DFT results

formula	symmetry	case	theory	remark	result
Sc6BiSb (scandium bismuth antimonide)	P-6m2	-	SevenNet-l3i5 (machine-learned potential)	-	lowest q = 0 optical phonon frequency ν_opt (minus sign if imaginary) 11.32 cm-1
TaV2N3 (tantalum vanadium nitride)	P-6m2	-	PET-OMat-S (machine-learned potential)	-	lowest q = 0 optical phonon frequency ν_opt (minus sign if imaginary) 164.2 cm-1
Ta2NbC3 (tantalum niobium carbide)	P-6m2	-	PET-OMat-S (machine-learned potential)	-	lowest q = 0 optical phonon frequency ν_opt (minus sign if imaginary) 80.18 cm-1
Bi1 Br2 Cu1 I2	P2/m	-	PET-OMAD-S+D3(BJ) (machine-learned potential)	-	lowest q = 0 optical phonon frequency ν_opt (minus sign if imaginary) -58.70 cm-1
ZrO2	P42/nmc	at 5 GPa	r²SCAN	-	lowest q = 0 optical phonon frequency ν_opt (minus sign if imaginary) 134.3 cm-1
Hf3 S5 Se1	-	isolated sheet, +0.75% biaxial strain in its plane	GGA-PBEsol	-	lowest q = 0 optical phonon frequency ν_opt (minus sign if imaginary) 51.26 cm-1
AgCuIn2 intermetallic	Pmm2	-	PET-MAD-S 1.6 (machine-learned potential)	-	lowest q = 0 optical phonon frequency ν_opt (minus sign if imaginary) 41.84 cm-1
CuAu-ordered copper indium diselenide	-	+2% biaxial strain in the (001) plane, other dimensions held	WC	-	lowest q = 0 optical phonon frequency ν_opt (minus sign if imaginary) 54.10 cm-1
ErMn2AlAs (erbium manganese aluminum arsenide)	I4mm	-	SevenNet-0 (machine-learned potential)	-	lowest q = 0 optical phonon frequency ν_opt (minus sign if imaginary) 91.07 cm-1
antiferrodistortive strontium titanate	-	-	GGA-PBEsol	doubtful	lowest q = 0 optical phonon frequency ν_opt (minus sign if imaginary) -48.98 cm-1
TiPtSi2 (titanium platinum silicide)	Pm	-	PET-OMAD-S (machine-learned potential)	-	lowest q = 0 optical phonon frequency ν_opt (minus sign if imaginary) 57.12 cm-1
AlRe3	R-3m	-	MACE-MPA-0 (machine-learned potential)	-	lowest q = 0 optical phonon frequency ν_opt (minus sign if imaginary) -39.42 cm-1
C1 Ge1 Si2	P-4m2	-1% biaxial strain in the (001) plane	GFN1-xTB (tight binding)	-	lowest q = 0 optical phonon frequency ν_opt (minus sign if imaginary) 154.3 cm-1
ordered AlP0.5Sb0.5	R3m	+1% biaxial strain in the (0001) plane	PET-OMat-S (machine-learned potential)	-	lowest q = 0 optical phonon frequency ν_opt (minus sign if imaginary) 70.81 cm-1
InSe (indium monoselenide)	I4/mcm	-	PET-OMAD-S (machine-learned potential)	-	lowest q = 0 optical phonon frequency ν_opt (minus sign if imaginary) -30.92 cm-1
RhAl3 intermetallic	Pm-3m	-	DFT-LDA	-	lowest q = 0 optical phonon frequency ν_opt (minus sign if imaginary) 142.4 cm-1
Cd1 S1 Se1 Zn1	Pmm2	+0.75% biaxial strain in the (100) plane	GGA-PBEsol	-	lowest q = 0 optical phonon frequency ν_opt (minus sign if imaginary) 59.81 cm-1
Ge1 Si5	I-4m2	at 4 GPa	AM05	-	lowest q = 0 optical phonon frequency ν_opt (minus sign if imaginary) 100.1 cm-1
wurtzite gallium arsenide	-	+2.4% uniaxial strain along [0001]	MACE-MPA-0 (machine-learned potential)	-	lowest q = 0 optical phonon frequency ν_opt (minus sign if imaginary) 61.85 cm-1
ordered Mg0.5Zn0.5Se	P3m1	-	MACE-MPA-0 (machine-learned potential)	-	lowest q = 0 optical phonon frequency ν_opt (minus sign if imaginary) 51.84 cm-1
Li1 Na1 Nb1 O6 Sb1	R3	-	SevenNet-l3i5+D3(BJ) (machine-learned potential)	-	lowest q = 0 optical phonon frequency ν_opt (minus sign if imaginary) 109.7 cm-1
Ga3ScO6 (gallium scandium oxide)	R3	-	MACE-MPA-0 (machine-learned potential)	-	lowest q = 0 optical phonon frequency ν_opt (minus sign if imaginary) 148.0 cm-1
Mo2 S3 Se5 W2	P3m1	-	PBE+D3(BJ)	-	lowest q = 0 optical phonon frequency ν_opt (minus sign if imaginary) 19.32 cm-1
Al1 C1 Ga1 O1	P63mc	-	GGA-PBEsol	-	lowest q = 0 optical phonon frequency ν_opt (minus sign if imaginary) 75.45 cm-1
CsCl-type nickel monoaluminide	-	+1.6% biaxial strain in the (111) plane	r²SCAN	-	lowest q = 0 optical phonon frequency ν_opt (minus sign if imaginary) 285.7 cm-1
Al4Te2SeS	P3m1	-0.8% biaxial strain in the (0001) plane	PBE+D3(BJ)	-	lowest q = 0 optical phonon frequency ν_opt (minus sign if imaginary) 22.97 cm-1
Pb3S2Se	I4/mmm	-1% biaxial strain in the (001) plane	GGA-PBEsol	-	lowest q = 0 optical phonon frequency ν_opt (minus sign if imaginary) 28.94 cm-1
HfSnS4 (hafnium tin sulfide)	P-4m2	-	PET-MAD-S 1.6 (machine-learned potential)	-	lowest q = 0 optical phonon frequency ν_opt (minus sign if imaginary) 51.94 cm-1
Cu2 Hg1 O4 Si1	P-3m1	-	SevenNet-l3i5 (machine-learned potential)	-	lowest q = 0 optical phonon frequency ν_opt (minus sign if imaginary) 26.73 cm-1
Mo1 S2 Se2 W1	Pm	+4.5% uniaxial strain along [100], other dimensions held	PBE+D3(BJ)	-	lowest q = 0 optical phonon frequency ν_opt (minus sign if imaginary) 113.5 cm-1; average high-frequency dielectric constant 13.48; n∞ (orientational average) 3.672
In2GaAs2Sb	P-3m1	-2.4% biaxial strain in the (0001) plane, other dimensions held	GGA-PBE	-	lowest q = 0 optical phonon frequency ν_opt (minus sign if imaginary) 61.89 cm-1
MgRuO3	Pnma	-	MACE-MPA-0 (machine-learned potential)	-	lowest q = 0 optical phonon frequency ν_opt (minus sign if imaginary) -78.07 cm-1